First-principles data

c-Si, Rh(Si) defect, charge 0, spin 1/2, about C3v symmetry, nucleus: Si with 4 Si at 2.35 to 2.36 Å, 5.88 Å from the atom with the most spin, mean of 3 alike / DD-PBE0 on HSE06 geometries (remark: sensitive to the k-mesh; the isotropic part lacks core polarization) / Si-29 contact hyperfine constant: -7.13 MHz / ²⁹Si anisotropic hyperfine parameter b (with A∥ = a + 2b): -1.36 MHz
4H-SiC, F(C)-P(Si) pair, 4H polytype, charge +1, spin 1/2, on the hexagonal site of Si and the quasi-cubic site of C, about C1 symmetry, nucleus: Si with 4 C at 1.88 to 1.89 Å, 2.94 Å from the atom with the most spin / DD-PBE0 on HSE06 geometries (remark: the isotropic part lacks core polarization) / Si-29 contact hyperfine constant: -36.4 MHz / ²⁹Si anisotropic hyperfine parameter b (with A∥ = a + 2b): -2.38 MHz
beta-Si3N4 [P6_3/m, hexagonal], Ge(N) defect, charge 0, spin 1/2, on the N site with 3 Si at a mean 1.73 Å, about C3h symmetry, nucleus: Si with 4 N at 1.71 to 1.74 Å, 3.98 Å from the atom with the most spin, mean of 6 alike / DD-PBE0 on HSE06 geometries (remark: this charge is never the stable one; the isotropic part lacks core polarization) / Si-29 contact hyperfine constant: -2.37 MHz / ²⁹Si anisotropic hyperfine parameter b (with A∥ = a + 2b): -0.21 MHz